Simulation summary

[ωB97M-V//ωB97X-D3(BJ)] gas-phase dipolar dissociation e⁻ + BaBr → Ba⁺ + Br⁻ + e⁻ (remark: not checked against measurements): thermodynamic threshold energy at 0 K = 5.88 eV
[PBEsol on HSE06 geometries] sinoite (disilicon dinitride oxide), O on the N site (O(N)), charge -2, spin 1/2, about C1 symmetry, nucleus: Si with 1 O at 1.64 Å and 3 N at 1.71 to 1.73 Å, 3.17 Å from the atom with the most spin (remark: this charge is never the stable one): site spin magnetisation (Voronoi-cell integration) = 0.015 electrons
[RPBE//rev-vdW-DF2] reaction between adsorbed Al(N(CH3)2)2 and adsorbed TaCl5 yielding Al(N(CH3)2)2Cl and TaCl4 adsorbates on aluminum-terminated Al3Ta(110) (remark: this method puts whole depositions too far uphill; the program warned about an electronic state): reaction energy for separately adsorbed reactants and products = -1.38 eV
[LAK on r²SCAN geometries] In-Ga-Zn oxide (amorphous, 4:2:3 metal atomic ratio), O atom (bonded to 3 In and 1 Zn; 3.92 Å from the defect) at interstitial H (charge +1; as a hydroxyl; nearest metals Ga at 2.5 Å, In at 2.5 Å, In at 2.6 Å, Ga at 2.7 Å and In at 2.8 Å) (remark: such values missed their lab check; a learned potential made the glass): C_Q (e²qQ/h) of ¹⁷O = 1.86 MHz
[CCSD(T)//ωB97X-D3(BJ)] gas-phase DEA reaction Sc(SiH3)Cl2 + e⁻ → Sc(SiH3)Cl + Cl⁻ (remark: not checked against measurements): thermodynamic threshold energy at 0 K = 1.90 eV
[PBE0-D3(BJ)//ωB97X-D3(BJ)] gas-phase reaction MoO2Br2 + SiH3OH → MoO2(OSiH3)Br + HBr, second reactant: a molecular model of a lone silanol, in its smallest model; surface modeled: silica (remark: not checked against measurements): ΔH_rxn at 298 K = 7.5 kJ mol⁻¹
[r²SCAN+rVV10] clean ruthenium (0001) surface, reaction [C2H5O]* + Ru(chd)(CO)3 → [C2H5O]Ru(chd)(CO)2* + CO (Ru(chd)(CO)3 = tricarbonyl(1,3-cyclohexadiene)ruthenium) at a full inhibitor layer of ethanol (bound by EtOH → C2H5O* + ½ H2; 5.7 per nm²), slab cell with a surface area of 1.57 nm²: Bader charge of the reacting O atom at the transition state = -1.11 e, Bader charge of the reacting Ru atom at the transition state = 0.76 e, Bader charge of the reacting C atom at the transition state = 0.80 e
[B2GP-PLYP-D3(BJ)//ωB97X-D3(BJ)] gas-phase EI fragmentation pathway CF2ClCF2Cl + e⁻ → CF2ClCF2 + Cl⁺ + 2e⁻, parent molecule: 1,2-dichlorotetrafluoroethane (remark: this method's mean absolute error is over its lab check's limit): thermodynamic threshold energy at 0 K = 16.33 eV
[transition-state theory on HSE06-D3(BJ)//r²SCAN+rVV10] amorphous Al2O3 with 7.2 OH per nm², Mo(CO)6 adsorbed on a full inhibitor layer of iodoethane (bound by EtI + H* → C2H5* + HI; 4.5 per nm²), 1.11 nm² cell (remark: not checked against measurements; one patch of a glass that a learned potential made; the slab has a lower form; with estimated vibrations): activation energy of non-dissociative desorption at 250 °C (Arrhenius) = 0.55 eV, decadic logarithm of the molecular desorption rate constant in s⁻¹ at 150 °C = 9.8, decadic logarithm of the molecular desorption rate constant in s⁻¹ at 250 °C = 11.1, decadic logarithm of the molecular desorption rate constant in s⁻¹ at 350 °C = 12.0
[detailed balance with unit sticking on r²SCAN+rVV10//rev-vdW-DF2] surface-bound SiH2I2 on PtSi (011) in the b < a < c axis setting, Si-terminated (remark: the same calculation in rev-vdW-DF2 missed its lab check on binding energies): log10 of the desorption rate constant in s⁻¹ at 200 °C = 10.5, log10 of the desorption rate constant in s⁻¹ at 300 °C = 11.5, log10 of the desorption rate constant in s⁻¹ at 400 °C = 12.2
[HSE06 ΔSCF on r²SCAN+rVV10 geometries] pristine (001) facet of m-HfO2, surface Hf atom (bonded to 6 O; 0.8 Å below the adsorbate-free surface's top heavy atom) beside reacted HF (split into F (on Hf) and H (on O)), 0.95 nm⁻² coverage (remark: its lab check passed, but had no case like this; the surface is metastable, as it has a lower form; its calibration, in a metal, may not carry over; other products may be lower; less sure for a transition metal in a compound): Hf 4f7/2 XPS peak position on a binding-energy scale zeroed at the adsorbate-free surface's vacuum level and calibrated with one measured line = 22.20 eV
[ωB97M-V//ωB97X-D3(BJ)] electron-attachment-induced fragmentation of vapor-phase FeF2 into FeF⁻ and neutral F (remark: not checked against measurements): thermodynamic threshold energy at 0 K = 4.28 eV
[optB88-vdW//rev-vdW-DF2] N2 on N-terminated ε-TaN(10-11) (remark: the same calculation in rev-vdW-DF2 missed its lab check on binding energies): ΔG of adsorption at 200 °C and a pressure of 10 Pa, harmonic adsorbate model = -0.57 eV, ΔG of adsorption at 300 °C and a pressure of 10 Pa, harmonic adsorbate model = -0.32 eV, ΔG of adsorption at 400 °C and a pressure of 10 Pa, harmonic adsorbate model = -0.07 eV
[scalar-relativistic LDA] isolated system of one neutral niobium atom and one neutral lanthanum atom, lowest state found, head-on (180° c.m. scattering), c.m. energies (remark: not checked against measurements): closest-approach distance at 1000 eV = 0.707 angstrom, closest-approach distance at 3000 eV = 0.509 angstrom
[r²SCAN-D4/SMD//B3LYP-D4] Y-O bond breaking by HF2⁻(aq) in Y2O3 modeled as an Y(OH)2(H2O)-OY(OH)2(H2O) cluster, with 3 extra explicit water molecules and 1 M etchant, route where the new group first attaches to the metal (remark: this method missed its lab check; the metal has fewer neighbors than in many solids, so may react far more easily than its film; the metal may hold too few waters; ωB97M-V's barriers on metals are below measured ones; forms with a further bridge, which can be much lower, were left out): Gibbs free energy of activation ΔG‡ at 25 °C for the greatest climb from the reactants or any previously reached minimum = 38.9 kJ mol⁻¹, log10 of the per-bond transition state theory rate in s⁻¹ at 25 °C in 1 M etchant = 6.0
[DD-r²SCAN] alpha-quartz silicon dioxide, S at the O position (S(O)), spin magnetic moments of 1 and 0 μB in charge states +1 and 0, respectively: generalised configuration coordinate offset ΔQ between the +1 and 0 charge states = 1.77 amu^½ Å, maximum atomic displacement between charge states +1 and 0 = 0.12 angstrom
[harmonic transition-state theory on rev-vdW-DF2] ligand loss from Al(N(CH3)2)2Cl* to give Al(N(CH3)2)Cl* and N(CH3)2* on aluminum/scandium-terminated Al3Sc(111) (remark: this method missed its lab check on barriers): log10 k_fwd (s⁻¹) at 200 °C = 6.7, log10 k_fwd (s⁻¹) at 300 °C = 7.8, log10 k_fwd (s⁻¹) at 400 °C = 8.6, log₁₀(k_−1/s⁻¹), reverse step, per site with θ = 1 for each reacting adsorbate, T = 300 °C = 7.8, log10 γ at 300 °C, γ = reaction probability per gas-surface collision = 0.0
[rev-vdW-DF2] free-standing 2H-WSe2 monolayer with Co at the Se site (remark: not checked against measurements): formation energy when neutral (from hcp Co and solid Se) = 3.80 eV
[r²SCAN on r²SCAN+rVV10 geometries] vitreous ZrO2, one Kr atom, at one supercell's bottleneck, ringed by 5 Zr and 5 O atoms and centred 1.12 Å from the nearest atom of the empty host, with a closest Kr–O contact of 2.48 Å (remark: not checked against measurements; a learned potential made the glass; bonds of the glass change; one of the path's saddles is unconfirmed, so the barrier may be too low; a lower path may be missing): percolation barrier for permeation through the glass, measured from the free gas = 6.28 eV, percolation barrier for diffusion through the glass, measured from the deepest site = 4.25 eV
[LDA on rescaled PBEsol geometries] cubic Mo (molybdenum) (Im-3m), (1 0 0) surface plane, assuming the surface does not reconstruct (remark: not checked against measurements): work function Φ = 4.2 eV; vs experiment: work function 4.3 eV (bcc, (100) face, field emission)
[harmonic transition-state theory on optB88-vdW//rev-vdW-DF2] SiH4* + I* → SiH3* + HI* on Si-terminated tetragonal MoSi2(112) (remark: the same calculation in rev-vdW-DF2 missed its lab check on barriers): log₁₀(k1/s⁻¹), forward step, per site with θ = 1 for each adsorbed reactant, T = 200 °C = -0.5, log₁₀(k1/s⁻¹), forward step, per site with θ = 1 for each adsorbed reactant, T = 300 °C = 1.6, log₁₀(k1/s⁻¹), forward step, per site with θ = 1 for each adsorbed reactant, T = 400 °C = 3.0, log₁₀(k_−1/s⁻¹), reverse step, per site with θ = 1 for each reacting adsorbate, T = 300 °C = 8.3
[transition-state theory on r²SCAN+rVV10 (no better than guessing on published processes)] clean Pt(111) surface versus an a-SiO2 surface with 4.1 OH groups per nm², initial uptake of MoCl5 after the inhibitor trimethoxy(propyl)silane (100 Pa; a full layer wherever it stays), precursor partial pressure 10 Pa (remark: this method missed its lab check on sticking probabilities; first steps on ideal surfaces, not a film's selectivity; one patch of a glass that a learned potential made; the slab has a lower form; this approach missed its lab check on selectivity; uptake on Pt(111) is rough; uptake on SiO2 may be too low): log10 of the Pt(111)/SiO2 uptake rate ratio at 250 °C = 1.0, log10 of the Pt(111)/SiO2 uptake rate ratio at 550 °C = 2.2
[r²SCAN] In-Ga-Zn oxide (amorphous, 5:1:3 metal atomic ratio), O atom (bonded to 3 In and 1 Zn; 3.20 Å from the defect) at an O vacancy holding two H (charge +2; as one H on metal and a hydroxyl; the missing O was bonded to 2 In and 1 Zn; nearest metals In at 2.0 Å, In at 2.1 Å, Zn at 2.3 Å, In at 3.2 Å and Zn at 3.3 Å) (remark: not checked against measurements; a learned potential made the glass; without the cell's charged background, about 0.2 eV higher per unit of positive charge; with the core hole its sign may differ): initial-state O 1s core-level shift (CLS) from the mean O binding energy in the defect-free film = -0.04 eV, O 1s binding energy shift without final-state effects, relative to the same atom in the absence of the defect = 0.10 eV
[optB86b-vdW] monolayer HfS2 on a polar monolayer of α-In2Se3-type Ga2S3, 1×1 on 1×1 cells, the polar layer strained to fit, the polar layer's dipole away from HfS2, which lies on its sixfold side (remark: not checked against measurements): VBM relative to the vacuum level above = -6.488 eV, E_CBM − E_vac (top side) = -5.359 eV
[r²SCAN-D4//PBE0-D3(BJ)] gas-phase reaction P(OtBu)3 → P(OH)(OtBu)2 + Me2C=CH2 (remark: not checked against measurements): enthalpy of reaction at 298 K = 58.5 kJ mol⁻¹
[GGA-PBEsol] La-doped wurtzite Al0.75Sc0.25N with La on 16.7% of cation sites, zero external stress, single Al28Sc12La8N48 SQS cell, lowest-lying free (unconstrained) switching path found, 48-f.u. cell (remark: not checked against measurements; the path passes a structure below both polar states): ΔEsw (switching barrier) = 25.7 meV per formula unit
[LAK on r²SCAN geometries] gallium zinc oxide (amorphous, 2 Ga per 1 Zn), O vacancy (charge +1; the missing O was bonded to 3 Ga; nearest metals Ga at 1.6 Å, Ga at 1.9 Å, Ga at 2.1 Å, Zn at 3.2 Å and Ga at 3.2 Å) (remark: not checked against measurements; a learned potential made the glass; this form is never the stable one in HSE06): standard deviation of the full EPR spectrum due to In, Ga and H hyperfine splittings = 77.6 mT, rms EPR linewidth ΔB_rms (whole pattern, In, Ga and H hyperfine structure, top-contributing nucleus left out) = 53.5 mT, participation ratio (PR) of the spin density as a fraction of a roughly 170-atom cell = 0.045
[RPBE ΔSCF on r²SCAN+rVV10 geometries] adsorbate-free Co(0001), Br atom (bonded to 3 Co of the surface) of reacted HBr (split into Br (on Co) and H (on Co)), 1.19 nm⁻² coverage (remark: not checked against measurements; other products may be lower): ΔBE(Br 3d5/2) vs. Br bonded to H in HBr(g) (adsorbate-free surface work function Φ added) = -3.46 eV
[scalar-relativistic MP2] isolated system of one neutral silver atom and one neutral tellurium atom, lowest state found, referenced to the free atoms (remark: not checked against measurements): interaction energy ΔE_int at 0.9 Å = 434.5 eV, interaction energy ΔE_int at 1 Å = 278.3 eV, interaction energy ΔE_int at 1.1 Å = 177.1 eV, interaction energy ΔE_int at 1.2 Å = 112.4 eV, interaction energy ΔE_int at 1.3 Å = 71.48 eV, interaction energy ΔE_int at 1.4 Å = 45.10 eV
[r²SCAN] N vacancy close to the Si3N4/GaN interface for the two polar orientations of GaN, 1.4 Å into the GaN from interface 1, the Ga face, (0001), of GaN against Si3N4, at a site bonded to 4 Ga, Fermi level at the VBM of GaN, against N2 molecules (remark: one site in one model; not checked against measurements): E_f (q = +3) = 1.80 eV, E_f (q = +2) = 1.73 eV, E_f (q = +1) = 1.59 eV, E_f (q = 0) = 3.96 eV, E_f (q = -1) = 6.58 eV
[HSE06 on r²SCAN geometries] underdense amorphous InGaZnO4 of density 5.24 g/cm³, O atom (bonded to 3 In at 2.15 to 2.17 Å), no defects, quench #7 (remark: such values missed their lab check; a learned potential made the glass): C_Q (e²qQ/h) of ¹⁷O = 5.27 MHz
[r²SCAN] In-Ga-Zn oxide (amorphous, 3:1:2 metal atomic ratio), O atom (bonded to 2 In and 2 Zn; 3.08 Å from the defect) at an O vacancy holding one H (charge +1; as H on metal; the missing O was bonded to 1 In, 1 Ga and 2 Zn; nearest metals Zn at 2.0 Å, Zn at 2.0 Å, In at 2.5 Å, Ga at 2.9 Å and Ga at 3.2 Å) (remark: such values missed their lab check; a learned potential made the glass; the sign means little, as η is near 1): C_Q (e²qQ/h) of ¹⁷O = -1.45 MHz, quadrupolar asymmetry parameter ηQ = 0.95